When Ca3V2O8 (R3c) is measured, the formation enthalpy is -3777.9 kJ/mol (298 K). r²SCAN predicts that Ca3V2O8 [C2/m] has an energy of formation of -3.08 eV/atom.
HSE gives BaCd(SO4)2 [P-3c1] an energy of formation of -1.89 eV/atom.
r²SCAN predicts that tetragonal RbIrGe3 [I4mm] has an energy of formation of -0.08 eV/atom.
r²SCAN predicts that triclinic Ba2H4P2O6(HPO4) [P1] has an energy of formation of -2.12 eV/atom.
r²SCAN gives Mg2NiH4 [C2/m] an energy of formation of -0.28 eV/atom.
r²SCAN+D4 gives monoclinic (C4H6N2Br)Br [P2_1/m] an energy of formation of -0.12 eV/atom.
r²SCAN+rVV10 gives orthorhombic TlCuHfS3 [Cmcm] an energy of formation of -1.17 eV/atom.
r²SCAN gives orthorhombic MnRh2 [Pnma] an energy of formation of -0.23 eV/atom.
optB86b-vdW predicts that monoclinic PdSeS [P2_1] has an energy of formation of -0.27 eV/atom.
r²SCAN predicts that OsPS [P21/c] has an energy of formation of -0.57 eV/atom.
r²SCAN+U+rVV10 gives monoclinic K2LiFeCl6 [P2_1/c] an energy of formation of -1.77 eV/atom.
When HgCl (I4/mmm) is measured, the formation enthalpy is -265.22 kJ/mol for Hg2Cl2, or -0.68721 eV/atom (298 K). r²SCAN+D4 gives calomel (mercury monochloride) an energy of formation of -0.74 eV/atom.
r²SCAN predicts that tetragonal Fe8N7 [P-42m] has an energy of formation of -0.03 eV/atom.
As measured, PbC2O4 (P-1) has a formation enthalpy of -851.4 kJ/mol (298 K). r²SCAN+rVV10 gives tetragonal lead(II) oxalate [P4_2/mnm] an energy of formation of -1.25 eV/atom.
r²SCAN+D4 predicts that Cu3Si2Te2O13 [P-1] has an energy of formation of -1.50 eV/atom.
r²SCAN gives CaMn2P2 [I4/mmm] an energy of formation of -0.92 eV/atom.